PBEsol gives ordered In0.25Ga0.75Sb (I-42m) a K_0 of 49 GPa. PBEsol predicts that HgSr3F8 (Pm-3m) has a K_0 of 80 GPa.